First-principles data

| Formula | Symmetry | System | Theory | Remark | Result |
|---|---|---|---|---|---|
| C14H26N2O12Zn | P-1, triclinic | n-type carriers | HSE06 + spin-orbit coupling | The electrons are so heavy that they may hop rather than move in bands, which the calculation assumes | maximum PF/τ at room temperature 6.9 ×10¹⁰ W/(m K² s); maximum PF/τ at 600 K 7.8 ×10¹⁰ W/(m K² s); maximum PF/τ at 900 K 6.9 ×10¹⁰ W/(m K² s) |
| Ag3PS4 (silver thiophosphate) | P-43n, cubic | n-type carriers | HSE06 + spin-orbit coupling | - | maximum PF/τ at 900 K with a Seebeck coefficient of at least 100 μV/K in magnitude 10 ×10¹⁰ W/(m K² s) |
| CaSrSi | Pnma, orthorhombic | n-type carriers | r2SCAN + spin-orbit coupling | The undoped crystal's own electrons and holes change the coefficient by 10 μV/K or more up to 10¹⁹ per cm³ at 900 K, and the second set's often at heavier doping and lower temperature too. Those values hang on the gap, and on giving electrons and holes the same relaxation time. r2SCAN usually makes a gap too narrow. HSE06 gives these bands a gap of 0.86 eV | maximum PF/τ at room temperature 7.0 ×10¹⁰ W/(m K² s); maximum PF/τ at 600 K 22 ×10¹⁰ W/(m K² s); maximum PF/τ at 900 K 36 ×10¹⁰ W/(m K² s) |
| BeZn3S4 | I-42m, tetragonal | n-type carriers | r2SCAN + spin-orbit coupling | - | maximum PF/τ at room temperature with a Seebeck coefficient of at least 100 μV/K in magnitude 2.0 ×10¹⁰ W/(m K² s); maximum PF/τ at 600 K with a Seebeck coefficient of at least 100 μV/K in magnitude 10 ×10¹⁰ W/(m K² s) |
| ZnHgTe2 | Cm, monoclinic | n-type carriers | r2SCAN + spin-orbit coupling | The undoped crystal's own electrons and holes change the coefficient by 10 μV/K or more up to 10¹⁸ per cm³ at 900 K, and the second set's often at heavier doping and lower temperature too. Those values hang on the gap, and on giving electrons and holes the same relaxation time. r2SCAN usually makes a gap too narrow. HSE06 gives these bands a gap of 0.72 eV | maximum PF/τ at room temperature 0.73 ×10¹⁰ W/(m K² s); maximum PF/τ at 600 K 2.1 ×10¹⁰ W/(m K² s); maximum PF/τ at 900 K 5.2 ×10¹⁰ W/(m K² s) |
| Cu2HgSiTe3S | Cm | electrons | r2SCAN + spin-orbit coupling | The undoped crystal's own electrons and holes change the coefficient by 10 μV/K or more up to 10¹⁹ per cm³ at 600 K and up to 10¹⁹ at 900 K, and the second set's often at heavier doping and lower temperature too. Those values hang on the gap, and on giving electrons and holes the same relaxation time. r2SCAN usually makes a gap too narrow. HSE06 gives these bands a gap of 0.70 eV | maximum PF/τ at room temperature with a Seebeck coefficient of at least 100 μV/K in magnitude 1.9 ×10¹⁰ W/(m K² s); maximum PF/τ at 600 K with a Seebeck coefficient of at least 100 μV/K in magnitude 8.0 ×10¹⁰ W/(m K² s); maximum PF/τ at 900 K with a Seebeck coefficient of at least 100 μV/K in magnitude 23 ×10¹⁰ W/(m K² s) |
| InNbB2O6 | Pmn21 | electrons | HSE06 + spin-orbit coupling | - | maximum PF/τ at room temperature 11 ×10¹⁰ W/(m K² s); maximum PF/τ at 600 K 32 ×10¹⁰ W/(m K² s); maximum PF/τ at 900 K 52 ×10¹⁰ W/(m K² s) |
| zinc-blende GeSi | F-43m, cubic | hole carriers | HSE06 + spin-orbit coupling | - | maximum PF/τ at room temperature with a Seebeck coefficient of at least 100 μV/K in magnitude 8.8 ×10¹⁰ W/(m K² s); maximum PF/τ at 600 K with a Seebeck coefficient of at least 100 μV/K in magnitude 33 ×10¹⁰ W/(m K² s) |
| ZrSe5 | Cmcm, orthorhombic | hole carriers | HSE06 + spin-orbit coupling | - | maximum PF/τ at 600 K with a Seebeck coefficient of at least 100 μV/K in magnitude 22 ×10¹⁰ W/(m K² s); maximum PF/τ at 900 K with a Seebeck coefficient of at least 100 μV/K in magnitude 30 ×10¹⁰ W/(m K² s) |
| ZrSrSi3O9 | P-6c2, hexagonal | n-type carriers | r2SCAN + spin-orbit coupling | - | maximum PF/τ at room temperature 8.0 ×10¹⁰ W/(m K² s); maximum PF/τ at 600 K 16 ×10¹⁰ W/(m K² s); maximum PF/τ at 900 K 20 ×10¹⁰ W/(m K² s) |
| AlSr2SbO6 | Fm-3m, cubic | hole carriers | HSE06 + spin-orbit coupling | - | maximum PF/τ at room temperature 30 ×10¹⁰ W/(m K² s); maximum PF/τ at 600 K 64 ×10¹⁰ W/(m K² s); maximum PF/τ at 900 K 84 ×10¹⁰ W/(m K² s) |
| Y2Ti2O5S2 (YTOS) | I4/mmm, tetragonal | n-type carriers | HSE06 + spin-orbit coupling | - | maximum PF/τ at room temperature 9.7 ×10¹⁰ W/(m K² s); maximum PF/τ at 600 K 19 ×10¹⁰ W/(m K² s); maximum PF/τ at 900 K 28 ×10¹⁰ W/(m K² s) |
| SnCdAg2Se2S2 | Fmm2, orthorhombic | hole carriers | r2SCAN + spin-orbit coupling | The undoped crystal's own electrons and holes change the coefficient by 10 μV/K or more up to 10¹⁹ per cm³ at 600 K and up to 10²⁰ at 900 K, and the second set's often at heavier doping and lower temperature too. Those values, of which some even have their sign reversed, hang on the gap, and on giving electrons and holes the same relaxation time. r2SCAN usually makes a gap too narrow. HSE06 gives these bands a gap of 0.91 eV | maximum PF/τ at room temperature 16 ×10¹⁰ W/(m K² s); maximum PF/τ at 600 K 40 ×10¹⁰ W/(m K² s); maximum PF/τ at 900 K 60 ×10¹⁰ W/(m K² s) |
| hexagonal lanthanum oxysulfide | - | n-type carriers | r2SCAN + spin-orbit coupling | - | maximum PF/τ at room temperature with a Seebeck coefficient of at least 100 μV/K in magnitude 17 ×10¹⁰ W/(m K² s) |
| RhCuS2 | R-3m, rhombohedral | hole carriers | HSE06 + spin-orbit coupling | - | maximum PF/τ at room temperature 19 ×10¹⁰ W/(m K² s); maximum PF/τ at 600 K 45 ×10¹⁰ W/(m K² s); maximum PF/τ at 900 K 70 ×10¹⁰ W/(m K² s) |
| SnCaSr | Pnma, orthorhombic | hole carriers | r2SCAN + spin-orbit coupling | The undoped crystal's own electrons and holes change the coefficient by 10 μV/K or more up to 10¹⁸ per cm³ at 600 K and up to 10¹⁹ at 900 K, and the second set's often at heavier doping and lower temperature too. Those values, of which some even have their sign reversed, hang on the gap, and on giving electrons and holes the same relaxation time. r2SCAN usually makes a gap too narrow. HSE06 gives these bands a gap of 0.64 eV | maximum PF/τ at room temperature 5.4 ×10¹⁰ W/(m K² s); maximum PF/τ at 600 K 12 ×10¹⁰ W/(m K² s); maximum PF/τ at 900 K 18 ×10¹⁰ W/(m K² s) |
| AgYBaTe3 | Cmcm, orthorhombic | n-type carriers | r2SCAN + spin-orbit coupling | The undoped crystal's own electrons and holes change the coefficient by 10 μV/K or more up to 10¹⁸ per cm³ at 900 K, and the second set's often at heavier doping and lower temperature too. Those values hang on the gap, and on giving electrons and holes the same relaxation time. r2SCAN usually makes a gap too narrow. HSE06 gives these bands a gap of 1.09 eV | maximum PF/τ at room temperature 4.0 ×10¹⁰ W/(m K² s); maximum PF/τ at 600 K 11 ×10¹⁰ W/(m K² s); maximum PF/τ at 900 K 20 ×10¹⁰ W/(m K² s) |
| NiPt2Ge | Fmmm, orthorhombic | hole carriers | r2SCAN + spin-orbit coupling | The undoped crystal's own electrons and holes change the coefficient by 10 μV/K or more up to 10²¹ per cm³ at 300 K, up to 10²¹ at 600 K and up to 10²¹ at 900 K, and the second set's often at heavier doping and lower temperature too. Those values, of which some even have their sign reversed, hang on the overlap, and on giving electrons and holes the same relaxation time. HSE06 gives these bands no gap | maximum PF/τ at room temperature 15 ×10¹⁰ W/(m K² s); maximum PF/τ at 600 K 15 ×10¹⁰ W/(m K² s); maximum PF/τ at 900 K 2.6 ×10¹⁰ W/(m K² s) |
| BIBO (bismuth triborate) | - | hole carriers | HSE06 + spin-orbit coupling | - | maximum PF/τ at room temperature 8.9 ×10¹⁰ W/(m K² s); maximum PF/τ at 600 K 18 ×10¹⁰ W/(m K² s); maximum PF/τ at 900 K 27 ×10¹⁰ W/(m K² s) |
| Pd4TiZrHfAs4 | Pm, monoclinic | hole carriers | r2SCAN + spin-orbit coupling | The undoped crystal's own electrons and holes change the coefficient by 10 μV/K or more up to 10²⁰ per cm³ at 300 K, up to 10²¹ at 600 K and up to 10²¹ at 900 K, and the second set's often at heavier doping and lower temperature too. Those values hang on the overlap, and on giving electrons and holes the same relaxation time. r2SCAN can close a real gap. HSE06 gives these bands no gap | maximum PF/τ at room temperature 4.4 ×10¹⁰ W/(m K² s); maximum PF/τ at 600 K 7.5 ×10¹⁰ W/(m K² s); maximum PF/τ at 900 K 9.8 ×10¹⁰ W/(m K² s) |
| Sn2Ag3Si3P6 | I-43m, cubic | hole carriers | r2SCAN + spin-orbit coupling | The undoped crystal's own electrons and holes change the coefficient by 10 μV/K or more up to 10¹⁸ per cm³ at 300 K, up to 10¹⁹ at 600 K and up to 10²⁰ at 900 K, and the second set's often at heavier doping and lower temperature too. Those values, of which some even have their sign reversed, hang on the gap, and on giving electrons and holes the same relaxation time. r2SCAN usually makes a gap too narrow. HSE06 gives these bands a gap of 0.49 eV | maximum PF/τ at room temperature 32 ×10¹⁰ W/(m K² s); maximum PF/τ at 600 K 43 ×10¹⁰ W/(m K² s); maximum PF/τ at 900 K 42 ×10¹⁰ W/(m K² s) |
| Heusler AlVFe2 | - | n-type carriers | r2SCAN + spin-orbit coupling | The undoped crystal's own electrons and holes change the coefficient by 10 μV/K or more up to 10¹⁹ per cm³ at 300 K, up to 10²⁰ at 600 K and up to 10²⁰ at 900 K, and the second set's often at heavier doping and lower temperature too. Those values hang on the gap, and on giving electrons and holes the same relaxation time | maximum PF/τ at room temperature 7.6 ×10¹⁰ W/(m K² s); maximum PF/τ at 600 K 20 ×10¹⁰ W/(m K² s); maximum PF/τ at 900 K 35 ×10¹⁰ W/(m K² s) |
| Rb2PdI2Br4 | I4/mmm | holes | HSE06 + spin-orbit coupling | - | maximum PF/τ at room temperature with a Seebeck coefficient of at least 100 μV/K in magnitude 9.1 ×10¹⁰ W/(m K² s) |
| pyrite-type silicon diphosphide | - | n-type carriers | r2SCAN + spin-orbit coupling | The undoped crystal's own electrons and holes change the coefficient by 10 μV/K or more up to 10²¹ per cm³ at 300 K, up to 10²¹ at 600 K and up to 10²¹ at 900 K, and the second set's often at heavier doping and lower temperature too. Those values, of which some even have their sign reversed, hang on the overlap, and on giving electrons and holes the same relaxation time. r2SCAN can close a real gap. HSE06 gives these bands no gap | maximum PF/τ at 600 K 0.22 ×10¹⁰ W/(m K² s); maximum PF/τ at 900 K 1.4 ×10¹⁰ W/(m K² s) |
| BiSr4SbO | I4mm, tetragonal | n-type carriers | r2SCAN + spin-orbit coupling | - | maximum PF/τ at room temperature 3.3 ×10¹⁰ W/(m K² s); maximum PF/τ at 600 K 12 ×10¹⁰ W/(m K² s); maximum PF/τ at 900 K 24 ×10¹⁰ W/(m K² s) |
| Li4NH (lithium nitride hydride) | I4_1/a, tetragonal | n-type carriers | HSE06 + spin-orbit coupling | - | maximum PF/τ at room temperature 19 ×10¹⁰ W/(m K² s); maximum PF/τ at 600 K 42 ×10¹⁰ W/(m K² s); maximum PF/τ at 900 K 67 ×10¹⁰ W/(m K² s) |
| monoclinic silicon pyrophosphate | - | n-type carriers | HSE06 + spin-orbit coupling | - | maximum PF/τ at room temperature 3.0 ×10¹⁰ W/(m K² s); maximum PF/τ at 600 K 7.9 ×10¹⁰ W/(m K² s); maximum PF/τ at 900 K 13 ×10¹⁰ W/(m K² s) |
| wurtzite ZnSe | P63mc | electrons | r2SCAN + spin-orbit coupling | - | maximum PF/τ at room temperature 1.4 ×10¹⁰ W/(m K² s); maximum PF/τ at 600 K 4.0 ×10¹⁰ W/(m K² s); maximum PF/τ at 900 K 7.1 ×10¹⁰ W/(m K² s) |
| Ca5As4 | Cmce | holes | HSE06 + spin-orbit coupling | - | maximum PF/τ at room temperature 4.2 ×10¹⁰ W/(m K² s); maximum PF/τ at 600 K 9.9 ×10¹⁰ W/(m K² s); maximum PF/τ at 900 K 16 ×10¹⁰ W/(m K² s) |
| Föppl-structure lithium peroxide | - | n-type carriers | r2SCAN + spin-orbit coupling | - | maximum PF/τ at room temperature 7.2 ×10¹⁰ W/(m K² s); maximum PF/τ at 600 K 21 ×10¹⁰ W/(m K² s); maximum PF/τ at 900 K 38 ×10¹⁰ W/(m K² s) |
| Ta2Sr4O9 | P6_3/m, hexagonal | n-type carriers | HSE06 + spin-orbit coupling | - | maximum PF/τ at room temperature 3.2 ×10¹⁰ W/(m K² s); maximum PF/τ at 600 K 6.4 ×10¹⁰ W/(m K² s); maximum PF/τ at 900 K 8.5 ×10¹⁰ W/(m K² s) |
| 2H-molybdenum sulfide selenide | - | n-type carriers | HSE06 + spin-orbit coupling | - | maximum PF/τ at room temperature 31 ×10¹⁰ W/(m K² s); maximum PF/τ at 600 K 76 ×10¹⁰ W/(m K² s); maximum PF/τ at 900 K 110 ×10¹⁰ W/(m K² s) |